{"formula": "triclinic osmium molybdenum telluride (OsMo₂Te₄)", "sg": "P1̄", "case": "temperature: 300", "xc": "r²SCAN+rVV10", "r2SCAN Boltzmann-transport lattice thermal conductivity κl along the best-conducting direction at room temperature [W/m-K]": 7.89, "isotropic average of the lattice thermal conductivity tensor at room temperature without isotopic disorder (phonon Boltzmann equation, r2SCAN meta-GGA) [W/m-K]": 7.57, "τ_4ph⁻¹/τ_tot⁻¹ for heat-carrying modes (r2SCAN-BTE, T = 300 K) [%]": 1.9, "mean free path above which phonons carry half of the heat at room temperature (Boltzmann transport, r²SCAN) [nm]": 160.9, "phononic thermal conductivity κph parallel to the crystallographic a axis at room temperature from the BTE at the r2SCAN level [W/m-K]": 7.38, "lattice thermal cond. κ_latt ∥ b (T = 300 K, r2SCAN, Boltzmann eq.) [W/m-K]": 7.47}
{"formula": "cubic gold niobium telluride (Au₃NbTe₄)", "sg": "P4̄3m", "case": "temperature: 300", "xc": "r²SCAN+rVV10", "r2SCAN Boltzmann-transport lattice thermal conductivity κl along the best-conducting direction at room temperature [W/m-K]": 2.64, "isotropic average of the lattice thermal conductivity tensor at room temperature without isotopic disorder (phonon Boltzmann equation, r2SCAN meta-GGA) [W/m-K]": 2.65, "τ_4ph⁻¹/τ_tot⁻¹ for heat-carrying modes (r2SCAN-BTE, T = 300 K) [%]": 22.1, "mean free path above which phonons carry half of the heat at room temperature (Boltzmann transport, r²SCAN) [nm]": 151.2, "phononic thermal conductivity κph parallel to the crystallographic a axis at room temperature from the BTE at the r2SCAN level [W/m-K]": 2.64, "lattice thermal cond. κ_latt ∥ b (T = 300 K, r2SCAN, Boltzmann eq.) [W/m-K]": 2.64}
{"formula": "rhombohedral tin rhenium oxide (SnReO₃)", "sg": "R3̄", "case": "temperature: 300", "xc": "r²SCAN+rVV10", "r2SCAN Boltzmann-transport lattice thermal conductivity κl along the best-conducting direction at room temperature [W/m-K]": 13.83, "isotropic average of the lattice thermal conductivity tensor at room temperature without isotopic disorder (phonon Boltzmann equation, r2SCAN meta-GGA) [W/m-K]": 10.42, "τ_4ph⁻¹/τ_tot⁻¹ for heat-carrying modes (r2SCAN-BTE, T = 300 K) [%]": 3.0, "mean free path above which phonons carry half of the heat at room temperature (Boltzmann transport, r²SCAN) [nm]": 72.9, "phononic thermal conductivity κph parallel to the crystallographic a axis at room temperature from the BTE at the r2SCAN level [W/m-K]": 13.83, "lattice thermal cond. κ_latt ∥ b (T = 300 K, r2SCAN, Boltzmann eq.) [W/m-K]": 13.83}
{"formula": "trigonal NdCu₂BS₄", "sg": "P3₁21", "case": "temperature: 300", "xc": "r²SCAN", "r2SCAN Boltzmann-transport lattice thermal conductivity κl along the best-conducting direction at room temperature [W/m-K]": 2.45, "isotropic average of the lattice thermal conductivity tensor at room temperature without isotopic disorder (phonon Boltzmann equation, r2SCAN meta-GGA) [W/m-K]": 2.41, "τ_4ph⁻¹/τ_tot⁻¹ for heat-carrying modes (r2SCAN-BTE, T = 300 K) [%]": 6.0, "mean free path above which phonons carry half of the heat at room temperature (Boltzmann transport, r²SCAN) [nm]": 57.3, "phononic thermal conductivity κph parallel to the crystallographic a axis at room temperature from the BTE at the r2SCAN level [W/m-K]": 2.45, "lattice thermal cond. κ_latt ∥ b (T = 300 K, r2SCAN, Boltzmann eq.) [W/m-K]": 2.45}
{"formula": "MgO", "sg": "Fm-3m", "case": "temperature: 300", "xc": "r²SCAN", "r2SCAN Boltzmann-transport lattice thermal conductivity κl along the best-conducting direction at room temperature [W/m-K]": 58.16, "isotropic average of the lattice thermal conductivity tensor at room temperature without isotopic disorder (phonon Boltzmann equation, r2SCAN meta-GGA) [W/m-K]": 66.32, "τ_4ph⁻¹/τ_tot⁻¹ for heat-carrying modes (r2SCAN-BTE, T = 300 K) [%]": 10.2, "mean free path above which phonons carry half of the heat at room temperature (Boltzmann transport, r²SCAN) [nm]": 43.2, "phononic thermal conductivity κph parallel to the crystallographic a axis at room temperature from the BTE at the r2SCAN level [W/m-K]": 58.16, "lattice thermal cond. κ_latt ∥ b (T = 300 K, r2SCAN, Boltzmann eq.) [W/m-K]": 58.16, "measured": "thermal conductivity 38 W/(m K) (ceramic, 298 K)"}
{"formula": "orthorhombic copper magnesium niobium telluride (Cu₄MgNb₂Te₈)", "sg": "C222", "case": "temperature: 300", "xc": "r²SCAN", "r2SCAN Boltzmann-transport lattice thermal conductivity κl along the best-conducting direction at room temperature [W/m-K]": 3.99, "isotropic average of the lattice thermal conductivity tensor at room temperature without isotopic disorder (phonon Boltzmann equation, r2SCAN meta-GGA) [W/m-K]": 2.82, "τ_4ph⁻¹/τ_tot⁻¹ for heat-carrying modes (r2SCAN-BTE, T = 300 K) [%]": 12.4, "mean free path above which phonons carry half of the heat at room temperature (Boltzmann transport, r²SCAN) [nm]": 65.0, "phononic thermal conductivity κph parallel to the crystallographic a axis at room temperature from the BTE at the r2SCAN level [W/m-K]": 3.27, "lattice thermal cond. κ_latt ∥ b (T = 300 K, r2SCAN, Boltzmann eq.) [W/m-K]": 1.10}
{"formula": "monoclinic magnesium cadmium vanadium oxide (Mg₂CdV₂O₈)", "sg": "P2₁/c", "case": "temperature: 300", "xc": "r²SCAN", "r2SCAN Boltzmann-transport lattice thermal conductivity κl along the best-conducting direction at room temperature [W/m-K]": 1.54, "isotropic average of the lattice thermal conductivity tensor at room temperature without isotopic disorder (phonon Boltzmann equation, r2SCAN meta-GGA) [W/m-K]": 1.29, "τ_4ph⁻¹/τ_tot⁻¹ for heat-carrying modes (r2SCAN-BTE, T = 300 K) [%]": 24.2, "mean free path above which phonons carry half of the heat at room temperature (Boltzmann transport, r²SCAN) [nm]": 1.0, "phononic thermal conductivity κph parallel to the crystallographic a axis at room temperature from the BTE at the r2SCAN level [W/m-K]": 1.18, "lattice thermal cond. κ_latt ∥ b (T = 300 K, r2SCAN, Boltzmann eq.) [W/m-K]": 1.17}
{"formula": "cubic zinc tungsten nitride (Zn₃WN₄)", "sg": "P4̄3m", "case": "temperature: 300", "xc": "r²SCAN", "r2SCAN Boltzmann-transport lattice thermal conductivity κl along the best-conducting direction at room temperature [W/m-K]": 42.04, "isotropic average of the lattice thermal conductivity tensor at room temperature without isotopic disorder (phonon Boltzmann equation, r2SCAN meta-GGA) [W/m-K]": 48.45, "τ_4ph⁻¹/τ_tot⁻¹ for heat-carrying modes (r2SCAN-BTE, T = 300 K) [%]": 8.2, "mean free path above which phonons carry half of the heat at room temperature (Boltzmann transport, r²SCAN) [nm]": 158.6, "phononic thermal conductivity κph parallel to the crystallographic a axis at room temperature from the BTE at the r2SCAN level [W/m-K]": 42.04, "lattice thermal cond. κ_latt ∥ b (T = 300 K, r2SCAN, Boltzmann eq.) [W/m-K]": 42.04}
{"formula": "tetragonal Ag₂CdSiTe₄", "sg": "I4̄2m", "case": "temperature: 300", "xc": "r²SCAN+rVV10", "r2SCAN Boltzmann-transport lattice thermal conductivity κl along the best-conducting direction at room temperature [W/m-K]": 0.84, "isotropic average of the lattice thermal conductivity tensor at room temperature without isotopic disorder (phonon Boltzmann equation, r2SCAN meta-GGA) [W/m-K]": 0.77, "τ_4ph⁻¹/τ_tot⁻¹ for heat-carrying modes (r2SCAN-BTE, T = 300 K) [%]": 32.4, "mean free path above which phonons carry half of the heat at room temperature (Boltzmann transport, r²SCAN) [nm]": 16.7, "phononic thermal conductivity κph parallel to the crystallographic a axis at room temperature from the BTE at the r2SCAN level [W/m-K]": 0.84, "lattice thermal cond. κ_latt ∥ b (T = 300 K, r2SCAN, Boltzmann eq.) [W/m-K]": 0.84}
{"formula": "trigonal gallium aluminum arsenide (GaAl₄As₅)", "sg": "P3m1", "case": "temperature: 300, grain: 1000", "xc": "r²SCAN+rVV10", "r2SCAN Boltzmann-transport lattice thermal conductivity κl along the best-conducting direction at room temperature [W/m-K]": 53.78, "isotropic average of the lattice thermal conductivity tensor at room temperature without isotopic disorder (phonon Boltzmann equation, r2SCAN meta-GGA) [W/m-K]": 45.96, "τ_4ph⁻¹/τ_tot⁻¹ for heat-carrying modes (r2SCAN-BTE, T = 300 K) [%]": 12.5, "mean free path above which phonons carry half of the heat at room temperature (Boltzmann transport, r²SCAN) [nm]": 193.6, "phononic thermal conductivity κph parallel to the crystallographic a axis at room temperature from the BTE at the r2SCAN level [W/m-K]": 53.78, "lattice thermal cond. κ_latt ∥ b (T = 300 K, r2SCAN, Boltzmann eq.) [W/m-K]": 53.78}
{"formula": "rhombohedral GaF₃ (gallium fluoride)", "sg": "R3̄c", "case": "temperature: 300", "xc": "r²SCAN", "r2SCAN Boltzmann-transport lattice thermal conductivity κl along the best-conducting direction at room temperature [W/m-K]": 14.95, "isotropic average of the lattice thermal conductivity tensor at room temperature without isotopic disorder (phonon Boltzmann equation, r2SCAN meta-GGA) [W/m-K]": 11.50, "τ_4ph⁻¹/τ_tot⁻¹ for heat-carrying modes (r2SCAN-BTE, T = 300 K) [%]": 7.2, "mean free path above which phonons carry half of the heat at room temperature (Boltzmann transport, r²SCAN) [nm]": 24.2, "phononic thermal conductivity κph parallel to the crystallographic a axis at room temperature from the BTE at the r2SCAN level [W/m-K]": 9.72, "lattice thermal cond. κ_latt ∥ b (T = 300 K, r2SCAN, Boltzmann eq.) [W/m-K]": 9.72}
{"formula": "Be2SiO4", "sg": "I-42d", "case": "temperature: 300", "xc": "r²SCAN", "r2SCAN Boltzmann-transport lattice thermal conductivity κl along the best-conducting direction at room temperature [W/m-K]": 85.60, "isotropic average of the lattice thermal conductivity tensor at room temperature without isotopic disorder (phonon Boltzmann equation, r2SCAN meta-GGA) [W/m-K]": 86.25, "τ_4ph⁻¹/τ_tot⁻¹ for heat-carrying modes (r2SCAN-BTE, T = 300 K) [%]": 2.0, "mean free path above which phonons carry half of the heat at room temperature (Boltzmann transport, r²SCAN) [nm]": 124.7, "phononic thermal conductivity κph parallel to the crystallographic a axis at room temperature from the BTE at the r2SCAN level [W/m-K]": 85.60, "lattice thermal cond. κ_latt ∥ b (T = 300 K, r2SCAN, Boltzmann eq.) [W/m-K]": 85.60}
{"formula": "CdSb2", "sg": "P21/c", "xc": "r²SCAN+rVV10", "r2SCAN Boltzmann-transport lattice thermal conductivity κl along the best-conducting direction at room temperature [W/m-K]": 3.23}
{"formula": "orthorhombic cesium vanadium telluride (Cs₃VTe₄)", "sg": "Pnma", "case": "temperature: 300", "xc": "r²SCAN+rVV10", "r2SCAN Boltzmann-transport lattice thermal conductivity κl along the best-conducting direction at room temperature [W/m-K]": 0.20, "isotropic average of the lattice thermal conductivity tensor at room temperature without isotopic disorder (phonon Boltzmann equation, r2SCAN meta-GGA) [W/m-K]": 0.18, "τ_4ph⁻¹/τ_tot⁻¹ for heat-carrying modes (r2SCAN-BTE, T = 300 K) [%]": 27.0, "mean free path above which phonons carry half of the heat at room temperature (Boltzmann transport, r²SCAN) [nm]": 2.0, "phononic thermal conductivity κph parallel to the crystallographic a axis at room temperature from the BTE at the r2SCAN level [W/m-K]": 0.16, "lattice thermal cond. κ_latt ∥ b (T = 300 K, r2SCAN, Boltzmann eq.) [W/m-K]": 0.20}
{"formula": "monoclinic ZnGaGeN₃", "sg": "P2₁", "case": "temperature: 300", "xc": "r²SCAN", "r2SCAN Boltzmann-transport lattice thermal conductivity κl along the best-conducting direction at room temperature [W/m-K]": 79.13, "isotropic average of the lattice thermal conductivity tensor at room temperature without isotopic disorder (phonon Boltzmann equation, r2SCAN meta-GGA) [W/m-K]": 81.55, "τ_4ph⁻¹/τ_tot⁻¹ for heat-carrying modes (r2SCAN-BTE, T = 300 K) [%]": 3.4, "mean free path above which phonons carry half of the heat at room temperature (Boltzmann transport, r²SCAN) [nm]": 556.0, "phononic thermal conductivity κph parallel to the crystallographic a axis at room temperature from the BTE at the r2SCAN level [W/m-K]": 72.66, "lattice thermal cond. κ_latt ∥ b (T = 300 K, r2SCAN, Boltzmann eq.) [W/m-K]": 79.13}
{"formula": "tetragonal BeAl₂SiN₄", "sg": "I4̄", "case": "temperature: 300, grain: 20", "xc": "r²SCAN+rVV10", "r2SCAN Boltzmann-transport lattice thermal conductivity κl along the best-conducting direction at room temperature [W/m-K]": 142.03, "isotropic average of the lattice thermal conductivity tensor at room temperature without isotopic disorder (phonon Boltzmann equation, r2SCAN meta-GGA) [W/m-K]": 139.42, "τ_4ph⁻¹/τ_tot⁻¹ for heat-carrying modes (r2SCAN-BTE, T = 300 K) [%]": 1.6, "mean free path above which phonons carry half of the heat at room temperature (Boltzmann transport, r²SCAN) [nm]": 188.0, "phononic thermal conductivity κph parallel to the crystallographic a axis at room temperature from the BTE at the r2SCAN level [W/m-K]": 142.03, "lattice thermal cond. κ_latt ∥ b (T = 300 K, r2SCAN, Boltzmann eq.) [W/m-K]": 142.03}
{"formula": "irarsite (IrAsS)", "sg": "P2₁3", "case": "temperature: 300", "xc": "r²SCAN+rVV10", "r2SCAN Boltzmann-transport lattice thermal conductivity κl along the best-conducting direction at room temperature [W/m-K]": 39.17, "isotropic average of the lattice thermal conductivity tensor at room temperature without isotopic disorder (phonon Boltzmann equation, r2SCAN meta-GGA) [W/m-K]": 39.59, "τ_4ph⁻¹/τ_tot⁻¹ for heat-carrying modes (r2SCAN-BTE, T = 300 K) [%]": 1.9, "mean free path above which phonons carry half of the heat at room temperature (Boltzmann transport, r²SCAN) [nm]": 210.1, "phononic thermal conductivity κph parallel to the crystallographic a axis at room temperature from the BTE at the r2SCAN level [W/m-K]": 39.17, "lattice thermal cond. κ_latt ∥ b (T = 300 K, r2SCAN, Boltzmann eq.) [W/m-K]": 39.17}
{"formula": "cubic LuOF (lutetium oxyfluoride)", "sg": "F4̄3m", "case": "temperature: 300, grain: 20", "xc": "r²SCAN", "r2SCAN Boltzmann-transport lattice thermal conductivity κl along the best-conducting direction at room temperature [W/m-K]": 11.54, "isotropic average of the lattice thermal conductivity tensor at room temperature without isotopic disorder (phonon Boltzmann equation, r2SCAN meta-GGA) [W/m-K]": 11.54, "τ_4ph⁻¹/τ_tot⁻¹ for heat-carrying modes (r2SCAN-BTE, T = 300 K) [%]": 5.0, "mean free path above which phonons carry half of the heat at room temperature (Boltzmann transport, r²SCAN) [nm]": 18.5, "phononic thermal conductivity κph parallel to the crystallographic a axis at room temperature from the BTE at the r2SCAN level [W/m-K]": 11.54, "lattice thermal cond. κ_latt ∥ b (T = 300 K, r2SCAN, Boltzmann eq.) [W/m-K]": 11.54}
{"formula": "orthorhombic cadmium zinc beryllium telluride (Cd₂ZnBe₇Te₁₀)", "sg": "Pmm2", "case": "temperature: 300", "xc": "r²SCAN+rVV10", "r2SCAN Boltzmann-transport lattice thermal conductivity κl along the best-conducting direction at room temperature [W/m-K]": 11.60, "isotropic average of the lattice thermal conductivity tensor at room temperature without isotopic disorder (phonon Boltzmann equation, r2SCAN meta-GGA) [W/m-K]": 9.72, "τ_4ph⁻¹/τ_tot⁻¹ for heat-carrying modes (r2SCAN-BTE, T = 300 K) [%]": 12.0, "mean free path above which phonons carry half of the heat at room temperature (Boltzmann transport, r²SCAN) [nm]": 48.0, "phononic thermal conductivity κph parallel to the crystallographic a axis at room temperature from the BTE at the r2SCAN level [W/m-K]": 11.09, "lattice thermal cond. κ_latt ∥ b (T = 300 K, r2SCAN, Boltzmann eq.) [W/m-K]": 11.60}
{"formula": "MgAl2SnSb4", "sg": "I-4", "case": "temperature: 300", "xc": "r²SCAN+rVV10", "r2SCAN Boltzmann-transport lattice thermal conductivity κl along the best-conducting direction at room temperature [W/m-K]": 15.56, "isotropic average of the lattice thermal conductivity tensor at room temperature without isotopic disorder (phonon Boltzmann equation, r2SCAN meta-GGA) [W/m-K]": 14.94, "τ_4ph⁻¹/τ_tot⁻¹ for heat-carrying modes (r2SCAN-BTE, T = 300 K) [%]": 13.7, "mean free path above which phonons carry half of the heat at room temperature (Boltzmann transport, r²SCAN) [nm]": 439.9, "phononic thermal conductivity κph parallel to the crystallographic a axis at room temperature from the BTE at the r2SCAN level [W/m-K]": 15.56, "lattice thermal cond. κ_latt ∥ b (T = 300 K, r2SCAN, Boltzmann eq.) [W/m-K]": 15.56}
{"formula": "orthorhombic CsHgSbTe₃", "sg": "Pmn2₁", "xc": "r²SCAN", "r2SCAN Boltzmann-transport lattice thermal conductivity κl along the best-conducting direction at room temperature [W/m-K]": 0.27}
{"formula": "AgAu3O6", "sg": "P1", "case": "temperature: 300", "xc": "r²SCAN", "r2SCAN Boltzmann-transport lattice thermal conductivity κl along the best-conducting direction at room temperature [W/m-K]": 41.04, "isotropic average of the lattice thermal conductivity tensor at room temperature without isotopic disorder (phonon Boltzmann equation, r2SCAN meta-GGA) [W/m-K]": 30.01, "τ_4ph⁻¹/τ_tot⁻¹ for heat-carrying modes (r2SCAN-BTE, T = 300 K) [%]": 4.6, "mean free path above which phonons carry half of the heat at room temperature (Boltzmann transport, r²SCAN) [nm]": 134.7, "phononic thermal conductivity κph parallel to the crystallographic a axis at room temperature from the BTE at the r2SCAN level [W/m-K]": 31.51, "lattice thermal cond. κ_latt ∥ b (T = 300 K, r2SCAN, Boltzmann eq.) [W/m-K]": 37.33}
{"formula": "monoclinic zinc zirconium molybdenum nitride (Zn₂ZrMo₄N₈)", "sg": "P2/c", "case": "temperature: 300", "xc": "r²SCAN", "r2SCAN Boltzmann-transport lattice thermal conductivity κl along the best-conducting direction at room temperature [W/m-K]": 13.64, "isotropic average of the lattice thermal conductivity tensor at room temperature without isotopic disorder (phonon Boltzmann equation, r2SCAN meta-GGA) [W/m-K]": 11.42, "τ_4ph⁻¹/τ_tot⁻¹ for heat-carrying modes (r2SCAN-BTE, T = 300 K) [%]": 11.9, "mean free path above which phonons carry half of the heat at room temperature (Boltzmann transport, r²SCAN) [nm]": 16.7, "phononic thermal conductivity κph parallel to the crystallographic a axis at room temperature from the BTE at the r2SCAN level [W/m-K]": 4.72, "lattice thermal cond. κ_latt ∥ b (T = 300 K, r2SCAN, Boltzmann eq.) [W/m-K]": 13.06}
{"formula": "spinel cadmium indium selenide", "case": "temperature: 300", "xc": "r²SCAN+rVV10", "r2SCAN Boltzmann-transport lattice thermal conductivity κl along the best-conducting direction at room temperature [W/m-K]": 2.84, "isotropic average of the lattice thermal conductivity tensor at room temperature without isotopic disorder (phonon Boltzmann equation, r2SCAN meta-GGA) [W/m-K]": 2.85, "τ_4ph⁻¹/τ_tot⁻¹ for heat-carrying modes (r2SCAN-BTE, T = 300 K) [%]": 9.9, "mean free path above which phonons carry half of the heat at room temperature (Boltzmann transport, r²SCAN) [nm]": 81.1, "phononic thermal conductivity κph parallel to the crystallographic a axis at room temperature from the BTE at the r2SCAN level [W/m-K]": 2.84, "lattice thermal cond. κ_latt ∥ b (T = 300 K, r2SCAN, Boltzmann eq.) [W/m-K]": 2.84}